{"formula": "InSe grown at 325 °C with anion share 1, incorporating 20% GaSe and 10^15 cadmium atoms per cm³", "xc": "VASP (PBEsol with hybrid band edges)", "decimal logarithm of the hole number density per cubic centimetre": 14.56, "log10 dopant solubility [cm^-3]": 15.25, "thermodynamic supersaturation [eV]": -0.0541}
{"formula": "GaSb grown at 500 °C (anion share 0.2) with Be at a doping level of 10^17.3 cm⁻³", "xc": "VASP (PBEsol with hybrid band edges)", "decimal logarithm of the hole number density per cubic centimetre": 18.16, "acceptor ionization energy [eV]": 0.0101, "common logarithm of the compensating charge per cubic centimetre": 14.16, "thermodynamic supersaturation [eV]": -0.479}